CaO3Tl (space group Pm-3m) was studied in MACE-MPA-0 (machine-learned potential), where its isotropic shear modulus μ (Hill approximation) equals 27.39 GPa, its aggregate Young's modulus Y (VRH) equals 75.06 GPa, its C11 equals 170.3 GPa, its C12 equals 59.16 GPa, its C44 equals 16.34 GPa and its ν_H equals 0.370.